Calculated properties

Compound; Space group; Case; Method; Result
TlCuF3; I4/mcm; -; r2SCAN; magnetic moment 0.00 μB/atom
Y₃ZrN₄; No. 221; -; r2SCAN; "shear modulus 143 GPa; Young's modulus 345 GPa"
HgPtS₂; No. 14; -; r²SCAN+rVV10; "shear modulus 24 GPa; Young's modulus 63 GPa"
Ra₂P₂S₆; No. 164; -; HSE06; calculated band gap 2.90 eV
SrSO₄; No. 230; -; PBEsol; calculated least direct gap 3.71 eV
Ba4CaSi2Sb; I4/mcm; neutral Ca vacancy, Ca-rich; r2SCAN; formation energy 0.16 eV
BaZr₄Tc₃Bi; No. 129; -; r2SCAN; volume 23.6 Å³/atom
Co₃CdN; No. 221; -; r2SCAN; "density 9.02 g/cm³; cohesive energy 3.93 eV/atom; states at Fermi level 0.549 per eV per atom"
V2ZnAl2C; P63/mmc; -; r²SCAN+rVV10; "density 4.95 g/cm³; cohesive energy 4.79 eV/atom; states at Fermi level 0.784 per eV per atom"
BaLa₂O₄; No. 227; -; r²SCAN+rVV10; volume 20.4 Å³/atom
MgCdSn₂As₄; No. 82; -; r2SCAN; magnetic moment 0.00 μB/atom
Li2ZnSiSe2S2; Pmn21; -; r2SCAN; magnetic moment 0.00 μB/atom